Calculated properties

* Zn3CdSn8 (space group Pm-3m): DFT (r2SCAN) (remark: doubtful: differences from other cells or methods may come from unequal k-meshes, smearings or other settings) min. optical phonon freq. at Γ (imag. as negative) 42.16 cm⁻¹
* NaZn$_{2}$AlS$_{4}$ (space group I$\bar{4}$2m, No. 121): DFT-PBEsol min. optical phonon freq. at Γ (imag. as negative) 85.28 cm⁻¹, relative permittivity ε$_{r}$ (electronic contribution, averaged over directions) 5.115, mean long-wavelength refractive index 2.262, double refraction (n$_{e}$ − n$_{o}$) -0.029
* RbK3N4F2 (space group Cm), P = 15 GPa: DFT-PBEsol min. optical phonon freq. at Γ (imag. as negative) 71.08 cm⁻¹
* magnesium metavanadate (space group C2/m, No. 12): PET-OMat-S (machine-learned potential) min. optical phonon freq. at Γ (imag. as negative) 91.84 cm⁻¹
* MgHg2ZnTe4 (space group Pmm2), on the lattice of CdHg2ZnTe4: MACE-MPA-0 (machine-learned potential) min. optical phonon freq. at Γ (imag. as negative) 27.70 cm⁻¹
* Ba$_{4}$SrAu$_{2}$S$_{7}$O (space group Cm, No. 8), -1.5% biaxial strain in the (100) plane: DFT-PBEsol min. optical phonon freq. at Γ (imag. as negative) 28.68 cm⁻¹
* Mo$_{3}$S$_{3}$Se$_{2}$Te (space group P3m1, No. 156): GFN1-xTB (tight binding) (remark: doubtful: it relaxed to a cell whose proportions differ from the given one's by over 8%) min. optical phonon freq. at Γ (imag. as negative) 24.36 cm⁻¹
* CaMgLa$_{2}$ (space group Fm$\bar{3}$m, No. 225): optB88-vdW min. optical phonon freq. at Γ (imag. as negative) 100.0 cm⁻¹
* Ag$_{3}$NbS$_{2}$Te$_{2}$ (space group C2, No. 5): hybrid DFT (HSE06) min. optical phonon freq. at Γ (imag. as negative) 26.60 cm⁻¹
* potassium telluride (space group Cmcm, No. 63): DFT (r2SCAN) min. optical phonon freq. at Γ (imag. as negative) -62.89 cm⁻¹
* KCuCl$_{2}$ (space group I$\bar{4}$2d, No. 122): r2SCAN+D4 min. optical phonon freq. at Γ (imag. as negative) 50.34 cm⁻¹, relative permittivity ε$_{r}$ (electronic contribution, averaged over directions) 3.168, mean long-wavelength refractive index 1.780
* K2CdSiSe4 (space group I-4): rev-vdW-DF2 min. optical phonon freq. at Γ (imag. as negative) 38.31 cm⁻¹
* platinum(II) sulfide (space group P4$_{2}$/mmc, No. 131), -1.5% uniaxial strain along [100], other dimensions held: hybrid DFT (HSE06) min. optical phonon freq. at Γ (imag. as negative) 113.2 cm⁻¹
* YNiSi (space group P63/mmc): DFT (r2SCAN) min. optical phonon freq. at Γ (imag. as negative) 94.93 cm⁻¹
* HfMoSn2S8 (space group C2/m): PET-OMat-S (machine-learned potential) min. optical phonon freq. at Γ (imag. as negative) -25.90 cm⁻¹
* Ca$_{2}$Zn$_{2}$GeSn (space group P$\bar{6}$m2, No. 187): hybrid DFT (HSE06) min. optical phonon freq. at Γ (imag. as negative) 11.34 cm⁻¹
* Be$_{2}$Zn$_{3}$CdSe$_{2}$Te$_{4}$ (space group C2, No. 5), -1% uniaxial strain along [100]: hybrid DFT (HSE06) min. optical phonon freq. at Γ (imag. as negative) 47.25 cm⁻¹
* Ti$_{2}$PtS$_{4}$Se$_{2}$ (space group P3m1, No. 156): r2SCAN+D3(BJ) min. optical phonon freq. at Γ (imag. as negative) 25.61 cm⁻¹
* Ta$_{3}$Cu (space group P4/mmm, No. 123): DFT (r2SCAN) min. optical phonon freq. at Γ (imag. as negative) 110.5 cm⁻¹
* Hg$_{2}$CdSTe$_{2}$ (space group Cm, No. 8): Stillinger-Weber (force field) min. optical phonon freq. at Γ (imag. as negative) 53.70 cm⁻¹
* V$_{4}$FeW$_{3}$ (space group Im$\bar{3}$m, No. 229), +3.6% shear strain between [110] and [001]: DFT-PBEsol min. optical phonon freq. at Γ (imag. as negative) 137.5 cm⁻¹
* In$_{4}$GeSb$_{2}$S (space group I$\bar{4}$2m, No. 121): PET-MAD-S 1.6 (machine-learned potential) min. optical phonon freq. at Γ (imag. as negative) 39.97 cm⁻¹
* Rb$_{2}$PbI$_{4}$ (space group C2/m, No. 12): hybrid DFT (HSE06) min. optical phonon freq. at Γ (imag. as negative) 31.24 cm⁻¹
* Mo$_{3}$RuCN$_{3}$ (space group Pm, No. 6): DFT-PBEsol min. optical phonon freq. at Γ (imag. as negative) 87.75 cm⁻¹
* In5NP2As2 (space group R3m), at 3 GPa: DFT-PBEsol min. optical phonon freq. at Γ (imag. as negative) 27.59 cm⁻¹
* N$_{2}$S$_{3}$O$_{2}$ (space group C2/c, No. 15): rVV10 min. optical phonon freq. at Γ (imag. as negative) 37.84 cm⁻¹
* Tl$_{3}$TeBr (space group C2/m, No. 12): r2SCAN+rVV10 min. optical phonon freq. at Γ (imag. as negative) 15.05 cm⁻¹
* Nb$_{6}$C$_{2}$ON$_{3}$ (space group Cm, No. 8), +2.4% biaxial strain in the (001) plane: SevenNet-l3i5 (machine-learned potential) min. optical phonon freq. at Γ (imag. as negative) 124.0 cm⁻¹
* AlInN2 (space group P-4m2), +2% uniaxial strain along [100]: DFT (r2SCAN) min. optical phonon freq. at Γ (imag. as negative) 212.3 cm⁻¹, relative permittivity ε$_{r}$ (electronic contribution, averaged over directions) 5.707, mean long-wavelength refractive index 2.389
* In$_{3}$AlSb$_{2}$As$_{2}$ (space group R3m, No. 160), +2.4% biaxial strain in the (0001) plane, other dimensions held: DFT-PBEsol min. optical phonon freq. at Γ (imag. as negative) 30.09 cm⁻¹
* HInSe$_{2}$ (space group R3m, No. 160): MACE-MPA-0 (machine-learned potential) min. optical phonon freq. at Γ (imag. as negative) 85.13 cm⁻¹
* tetragonal SrHfO3 (space group I4/mcm), +0.75% biaxial strain in the (110) plane: DFT-PBEsol min. optical phonon freq. at Γ (imag. as negative) -75.33 cm⁻¹, relative permittivity ε$_{r}$ (electronic contribution, averaged over directions) 4.484, mean long-wavelength refractive index 2.118